MnRuCo2Ni4 (Pmm2) / DFT (PBEsol) / calculated energy band gap 0.00 eV